LaNaP$_{4}$S$_{6}$Se$_{6}$Sn$_{2}$ (P1) by r2SCAN meta-GGA -> formation energy -0.69 eV per atom
Cu$_{3}$KO$_{4}$ (P4/mmm) by r2SCAN+U -> density 4.23 g/cm³, energy above competing phases 42 meV/atom